First-principles data

* hafnium zirconium titanium silicide (HfZr2TiSi8) (Cm), neutral silicon vacancy (site 7 of 8), 36-atom cell: r²SCAN mean outward shift of the defect site's first shell of neighbours 0.012 Å, largest shift of a host atom 0.085 Å
* iron cobalt fluoride (FeCoF4) (Cmmm), neutral fluorine vacancy (next to 2 Co and 1 Fe), 24-atom cell: PBE mean outward shift of the defect site's first shell of neighbours -0.129 Å, largest shift of a host atom 0.178 Å
* alpha-TiPt, neutral platinum-on-titanium antisite, 32-atom cell: r²SCAN mean outward shift of the defect site's first shell of neighbours -0.022 Å, largest shift of a host atom 0.132 Å
* ordered In0.5Al0.5N (P3m1), neutral aluminum vacancy, 36-atom cell: PBEsol mean outward shift of the defect site's first shell of neighbours 0.353 Å, largest shift of a host atom 0.400 Å
* ordered Mg0.375Zn0.625O (Pm), neutral magnesium vacancy (site 3 of 3), 32-atom cell: PBE mean outward shift of the defect site's first shell of neighbours 0.265 Å, largest shift of a host atom 0.335 Å
* titanium chromium carbide (TiCrC2) (R-3m), neutral chromium vacancy, 28-atom cell: PBEsol mean outward shift of the defect site's first shell of neighbours 0.016 Å, largest shift of a host atom 0.064 Å
* cubic perovskite PbSnO3, neutral tin vacancy, 40-atom cell: PBEsol mean outward shift of the defect site's first shell of neighbours 0.033 Å, largest shift of a host atom 0.440 Å
* In3AsSb2 (Cm), neutral arsenic vacancy, under +2.25% of biaxial strain in the (001) plane, 30-atom cell: PBEsol mean outward shift of the defect site's first shell of neighbours -0.192 Å, largest shift of a host atom 0.494 Å
* TiSi4C5 (R3m), neutral Si vacancy (site 1 of 4), 40-atom cell: r²SCAN mean outward shift of the defect site's first shell of neighbours 0.301 Å, largest shift of a host atom 0.379 Å
* MgZnSi2N4 (P21), neutral Mg-on-Zn antisite, 32-atom cell: PBEsol mean outward shift of the defect site's first shell of neighbours 0.023 Å, largest shift of a host atom 0.045 Å
* Ga5P2As3 (Cm), neutral Ga-on-P antisite, 30-atom cell: r²SCAN mean outward shift of the defect site's first shell of neighbours 0.044 Å, largest shift of a host atom 0.094 Å
* In2Ga3P3As2 (Cm), neutral indium-on-gallium antisite (next to 1 As and 3 P), 30-atom cell: PBE mean outward shift of the defect site's first shell of neighbours 0.138 Å, largest shift of a host atom 0.141 Å